{"compound": "CsAuI4O12", "space_group": "P-1, #2", "method": "r2SCAN shifted to the HSE06 gap", "RI (long-wavelength limit)": 2.04, "optical permittivity ε_opt": 4.17, "real refractive index (589 nm)": 2.12, "double refraction at long wavelengths": 0.226, "optical anisotropy Δn (589 nm)": 0.271, "Abbe no.": 18}
{"compound": "AsSeS", "space_group": "P21, #4", "method": "r2SCAN+rVV10 shifted to the HSE06 gap", "RI (long-wavelength limit)": 2.70, "optical permittivity ε_opt": 7.28, "real refractive index (589 nm)": 3.08, "double refraction at long wavelengths": 0.207, "optical anisotropy Δn (589 nm)": 0.382, "direct absorption onset at α = 1 μm⁻¹ [eV]": 2.28}
{"compound": "InRuF6", "space_group": "R-3, #148", "method": "r2SCAN shifted to the HSE06 gap", "RI (long-wavelength limit)": 1.62, "optical permittivity ε_opt": 2.62, "real refractive index (589 nm)": 1.64, "double refraction at long wavelengths": 0.008, "optical anisotropy Δn (589 nm)": 0.011, "Abbe no.": 28}
{"compound": "Mn2NbTe3", "space_group": "P21/m", "method": "r2SCAN+rVV10 shifted to the HSE06 gap", "RI (long-wavelength limit)": 3.39, "optical permittivity ε_opt": 11.5, "real refractive index (589 nm)": 4.01, "double refraction at long wavelengths": 0.881, "optical anisotropy Δn (589 nm)": 1.549, "direct absorption onset at α = 1 μm⁻¹ [eV]": 1.50}
{"compound": "Cs2CePuSe4", "space_group": "P2/m, #10", "method": "r2SCAN+rVV10 shifted to the HSE06 gap", "RI (long-wavelength limit)": 2.12, "optical permittivity ε_opt": 4.50, "real refractive index (589 nm)": 2.21, "double refraction at long wavelengths": 0.114, "optical anisotropy Δn (589 nm)": 0.156, "direct absorption onset at α = 1 μm⁻¹ [eV]": 2.47}
{"compound": "Rb2MgHf2Se6", "space_group": "C2/m, #12", "method": "r2SCAN+rVV10 shifted to the HSE06 gap", "RI (long-wavelength limit)": 2.45, "optical permittivity ε_opt": 6.00, "real refractive index (589 nm)": 2.71, "double refraction at long wavelengths": 0.228, "optical anisotropy Δn (589 nm)": 0.391, "direct absorption onset at α = 1 μm⁻¹ [eV]": 2.75}
{"compound": "RbRhF5", "space_group": "Imma, #74", "method": "r2SCAN shifted to the HSE06 gap", "RI (long-wavelength limit)": 1.64, "optical permittivity ε_opt": 2.70, "real refractive index (589 nm)": 1.69, "double refraction at long wavelengths": 0.025, "optical anisotropy Δn (589 nm)": 0.009, "direct absorption onset at α = 1 μm⁻¹ [eV]": 3.35}
{"compound": "C6H5N3OS", "space_group": "P21", "method": "r2SCAN+rVV10 shifted to the HSE06 gap", "RI (long-wavelength limit)": 1.94, "optical permittivity ε_opt": 3.77, "real refractive index (589 nm)": 2.05, "double refraction at long wavelengths": 0.489, "optical anisotropy Δn (589 nm)": 0.620, "Abbe no.": 10}
{"compound": "Bi2SbS4Cl", "space_group": "C2/m", "method": "r2SCAN+rVV10 shifted to the HSE06 gap", "RI (long-wavelength limit)": 3.75, "optical permittivity ε_opt": 14.1, "real refractive index (589 nm)": 4.02, "double refraction at long wavelengths": 0.279, "optical anisotropy Δn (589 nm)": 0.703, "direct absorption onset at α = 1 μm⁻¹ [eV]": 1.15}
{"compound": "Co3S4", "space_group": "C2/m, #12", "method": "r2SCAN shifted to the HSE06 gap", "RI (long-wavelength limit)": 4.19, "optical permittivity ε_opt": 17.5, "real refractive index (589 nm)": 5.10, "double refraction at long wavelengths": 0.306, "optical anisotropy Δn (589 nm)": 2.300, "direct absorption onset at α = 1 μm⁻¹ [eV]": 1.32}
{"compound": "InF", "space_group": "P63/m", "method": "r2SCAN+rVV10 shifted to the HSE06 gap", "RI (long-wavelength limit)": 2.68, "optical permittivity ε_opt": 7.18, "real refractive index (589 nm)": 3.70, "double refraction at long wavelengths": 0.658, "optical anisotropy Δn (589 nm)": 2.290, "direct absorption onset at α = 1 μm⁻¹ [eV]": 1.99}
{"compound": "Ba2Mn2Bi2O", "space_group": "P63/mmc, #194", "method": "r2SCAN+rVV10 shifted to the HSE06 gap", "RI (long-wavelength limit)": 3.20, "optical permittivity ε_opt": 10.2, "real refractive index (589 nm)": 4.10, "double refraction at long wavelengths": 0.435, "optical anisotropy Δn (589 nm)": 1.382, "direct absorption onset at α = 1 μm⁻¹ [eV]": 1.53}
{"compound": "C3H2AgN3O2", "space_group": "P21/c", "method": "r2SCAN+rVV10 shifted to the HSE06 gap", "RI (long-wavelength limit)": 1.93, "optical permittivity ε_opt": 3.74, "real refractive index (589 nm)": 2.04, "double refraction at long wavelengths": 0.483, "optical anisotropy Δn (589 nm)": 0.550, "direct absorption onset at α = 1 μm⁻¹ [eV]": 2.87}
{"compound": "Bi2IrS4Br", "space_group": "C2/m, #12", "method": "r2SCAN+rVV10 shifted to the HSE06 gap", "RI (long-wavelength limit)": 3.11, "optical permittivity ε_opt": 9.69, "real refractive index (589 nm)": 3.63, "double refraction at long wavelengths": 0.560, "optical anisotropy Δn (589 nm)": 0.780, "direct absorption onset at α = 1 μm⁻¹ [eV]": 2.24}
{"compound": "K2PuCl5", "space_group": "Pnma", "method": "r2SCAN+rVV10 shifted to the HSE06 gap", "RI (long-wavelength limit)": 1.69, "optical permittivity ε_opt": 2.87, "real refractive index (589 nm)": 1.72, "double refraction at long wavelengths": 0.015, "optical anisotropy Δn (589 nm)": 0.021, "Abbe no.": 44}
{"compound": "Ag3ZrBr7", "space_group": "Cm, #8", "method": "r2SCAN+rVV10 shifted to the HSE06 gap", "RI (long-wavelength limit)": 2.09, "optical permittivity ε_opt": 4.36, "real refractive index (589 nm)": 2.19, "double refraction at long wavelengths": 0.052, "optical anisotropy Δn (589 nm)": 0.066, "Abbe no.": 13}
{"compound": "Ba2GaSbS5", "space_group": "Pnma, #62", "method": "r2SCAN+rVV10 shifted to the HSE06 gap", "RI (long-wavelength limit)": 2.41, "optical permittivity ε_opt": 5.82, "real refractive index (589 nm)": 2.57, "double refraction at long wavelengths": 0.082, "optical anisotropy Δn (589 nm)": 0.123, "Abbe no.": 11}
{"compound": "monoclinic ErO(OH)", "method": "r2SCAN shifted to the HSE06 gap", "RI (long-wavelength limit)": 1.83, "optical permittivity ε_opt": 3.34, "real refractive index (589 nm)": 1.85, "double refraction at long wavelengths": 0.048, "optical anisotropy Δn (589 nm)": 0.049, "Abbe no.": 54}
{"compound": "Na2MgHfO4", "space_group": "P2/m, #10", "method": "r2SCAN shifted to the HSE06 gap", "RI (long-wavelength limit)": 1.78, "optical permittivity ε_opt": 3.17, "real refractive index (589 nm)": 1.81, "double refraction at long wavelengths": 0.091, "optical anisotropy Δn (589 nm)": 0.097, "Abbe no.": 47}
{"compound": "Li3YSc2Te6", "space_group": "C2/m, #12", "method": "r2SCAN shifted to the HSE06 gap + SOC", "RI (long-wavelength limit)": 2.89, "optical permittivity ε_opt": 8.36, "real refractive index (589 nm)": 3.59, "double refraction at long wavelengths": 0.214, "optical anisotropy Δn (589 nm)": 0.551, "direct absorption onset at α = 1 μm⁻¹ [eV]": 1.84}
{"compound": "Na2YNpSe4", "space_group": "P2/m", "method": "r2SCAN+rVV10 shifted to the HSE06 gap", "RI (long-wavelength limit)": 2.45, "optical permittivity ε_opt": 6.00, "real refractive index (589 nm)": 2.61, "double refraction at long wavelengths": 0.339, "optical anisotropy Δn (589 nm)": 0.523, "direct absorption onset at α = 1 μm⁻¹ [eV]": 1.62}
{"compound": "CsNaZn3O4", "space_group": "Cm, #8", "method": "r2SCAN shifted to the HSE06 gap", "RI (long-wavelength limit)": 1.89, "optical permittivity ε_opt": 3.59, "real refractive index (589 nm)": 1.95, "double refraction at long wavelengths": 0.034, "optical anisotropy Δn (589 nm)": 0.043, "Abbe no.": 19}
{"compound": "K2PdPtO4", "space_group": "Amm2, #38", "method": "r2SCAN shifted to the HSE06 gap", "RI (long-wavelength limit)": 2.49, "optical permittivity ε_opt": 6.19, "double refraction at long wavelengths": 1.679, "optical anisotropy Δn (589 nm)": 0.509, "direct absorption onset at α = 1 μm⁻¹ [eV]": 1.66, "theoretical absorption onset energy minus bandgap [eV]": 0.07}
{"compound": "MnFe2I8", "space_group": "C2/m, #12", "method": "r2SCAN+U+rVV10 shifted to the HSE06 gap", "RI (long-wavelength limit)": 2.28, "optical permittivity ε_opt": 5.21, "real refractive index (589 nm)": 2.85, "double refraction at long wavelengths": 0.177, "optical anisotropy Δn (589 nm)": 0.469, "direct absorption onset at α = 1 μm⁻¹ [eV]": 2.09}